Simulation summary

4H-SiC, complex of B at the C position and a H interstitial (B_C–H_i), C(k) site, total magnetization 1 μ_B (q = -1) and 0 μ_B (q = -2); HISS + one-dimensional multiphonon theory with HSE06 coupling (remark: one charge is never the lowest (negative U); the pair isn't bound at some charges; one vibration describes it poorly; such values missed their lab check badly, and real capture can be far faster); direct multiphonon capture cross-section at 300 K (electron capture at charge -1) 2.4e-18 cm²